Simulation summary

Cu(111) (clean surface), surface Cu atom (bonded to H and 9 Cu, and to Si of the adsorbate; 0.1 Å above the adsorbate-free surface's top heavy atom; one of 2 alike) beside intact adsorbed SiH2Me2, at a coverage of 1.14/nm² | PBEsol ΔSCF on r²SCAN+rVV10 geometries (remark: its lab check passed, but had no case like this) | Cu 2p3/2 core-level binding energy relative to EF (calibrated against one experimental peak) 933.35 eV | Cu 2p3/2 chemical shift referenced to the substrate's own Cu 2p3/2 line 0.53 eV